First-principles data

formula  symmetry  theory  Im ε<sub>inter</sub> at ħω = 0.5 eV  Im ε<sub>inter</sub> at ħω = 0.75 eV  Im ε<sub>inter</sub> at ħω = 1 eV  Im ε<sub>inter</sub> at ħω = 1.25 eV  Im ε<sub>inter</sub> at ħω = 1.5 eV  Im ε<sub>inter</sub> at ħω = 2 eV
LaAu<sub>3</sub>Ge  Cm  r2SCAN  31  35  33  37  34  14